First-principles data

* tetragonal AgMn2Hf3 in P4/mmm, tetragonal: SG4 D(E) averaged from about 0.2 eV below to about 0.2 eV above E_F 0.815 states/eV per atom
* rhombohedral InFe3Mg2 in R-3m, rhombohedral: PET-OMat-S (machine-learned potential) (remark: without LO-TO splitting) highest optical phonon frequency at Γ 280 1/cm